compound  space group  method  cation-site H2O adsorption energy [eV]  cation-site CO adsorption energy [eV]  adsorption energy difference (CO minus H2O) at a metal or metalloid cation site [eV]
(0001)-oriented Ta4Sr5O15 surface  #164  r2SCAN meta-GGA  -0.94  -0.33  0.61